crystal; space group; system; method; remark; result
Ba₆Pt₂Au; P3̄1m, No. 162; neutral Ba vacancy, 27-atom cell; DFT-PBEsol; doubtful; D(E) averaged from about 0.4 eV below to about 0.4 eV above EF 0.618 states/eV per atom
Bi₂SbSe₃; P3̄m1, No. 164; neutral Sb vacancy, 36-atom cell, from the pure elements; r2SCAN+D4; -; defect formation enthalpy ΔHf 1.99 eV
BaIrRhP2; I-4m2; -; DFT-PBEsol; -; "C33 126.0 GPa; C44 37.81 GPa; Poisson's ratio (Voigt–Reuss–Hill average) 0.269; polycrystalline P-wave velocity 4.619 km s⁻¹; transverse elastic wave velocity in the polycrystal 2.597 km s⁻¹; Debye temperature ΘD from the average sound velocity 320.9 K"
ScPdAu₄; C2/m, No. 12; (010) face, 17.3 Å film; HSE12s; doubtful: it includes the strain energy of another functional's geometry; surface energy per unit area 1.15 J m⁻²
Pb2SnS2Te; P-3m1; (11-20) surface, 8.5 Å film; DFT-r2SCAN; -; ionization potential 4.64 eV
HfTiInN; P3̄m1, No. 164; -; DFT-HSE06; -; D(E) averaged from about 0.4 eV below to about 0.4 eV above EF 0.330 states/eV per atom
SrMgZnGa₂; I4̄m2, No. 119; Li substitutional on Ga, 1 in 10; DFT-r2SCAN; -; D(E) averaged from about 0.4 eV below to about 0.4 eV above EF 0.431 states/eV per atom
Co4GaGe3; R3; Pd substituting for Co (next to 6 Co, 1 Ga and 6 Ge), 1 in 16; DFT-PBEsol; -; "D(E) averaged from about 0.4 eV below to about 0.4 eV above EF 0.695 states/eV per atom; electron spin polarization in an energy window around EF -18.58 %; net spin magnetization integrated over the cell 2.824 μ_B; maximum atom-resolved spin moment 0.228 μ_B"
Zr₆AlGaP; P6̄, No. 174; -; DFT-PBEsol; -; incompressibility 123 GPa
ramsdellite titania; -; Ge substitutional on O (site 2 of 2), 1 in 16; DFT-PBEsol; -; "net spin magnetization integrated over the cell 2 μ_B; maximum atom-resolved spin moment 0.251 μ_B"
TeSO₄; Ima2, No. 46; -; DFT-PBEsol; -; mean atomic volume 14.8 Å^3/atom
HfZrPd4In2; P-6m2; neutral Zr interstitial, 32-atom cell; DFT-HSE06; -; D(E) averaged from about 0.4 eV below to about 0.4 eV above EF 0.408 states/eV per atom